First-principles data

According to dielectric-dependent r2SCAN hybrid on r2SCAN geometries, Na interstitial at the C-core 30° basal Shockley partial dislocation in SiC [P6$_3$mc] (4H polytype, Burgers vector 1/3⟨1-100⟩, line along ⟨11-20⟩, glide plane (0001), core structure: glide set, with its core atoms paired along the line, one defect per 12.3 Å of line) (remark: the same calculation in r2SCAN missed its lab check in Si) has a defect–dislocation interaction energy at defect charge q = +1, with attraction counted as positive of 3.16 eV.

At the DFT-r2SCAN level, 30° Shockley partial dislocation with an Si interstitial in Si [Fd-3m] (Burgers vector 1/6⟨112⟩, line along ⟨110⟩, glide plane (111), core structure: glide set, with its core atoms paired along the line, one defect per 15.4 Å of line) (remark: this method missed its lab check) shows a defect–dislocation binding energy at midgap E$_F$, q = 0 at the core and q = +2 in the bulk, positive for attraction of 1.52 eV, a defect–dislocation interaction energy at defect charge q = +1, with attraction counted as positive of 1.27 eV and a defect–dislocation interaction energy at defect charge q = 0, with attraction counted as positive of 1.63 eV.

According to DFT-r2SCAN, the Ga vacancy at the As-core 30° Shockley partial in gallium arsenide (GaAs) [F-43m] (Burgers vector 1/6⟨112⟩, line along ⟨110⟩, glide plane (111), core structure: glide set, with its core atoms paired along the line, one defect per 16.0 Å of line) (remark: this method missed its lab check in Si; includes the potential of a charged line, which depends on the cell) has a defect–dislocation interaction energy at defect charge q = -2, with attraction counted as positive of 1.16 eV, a defect–dislocation interaction energy at defect charge q = +1, with attraction counted as positive of 1.24 eV, a defect–dislocation interaction energy at defect charge q = -1, with attraction counted as positive of 1.18 eV and a defect–dislocation interaction energy at defect charge q = -3, with attraction counted as positive of 1.07 eV.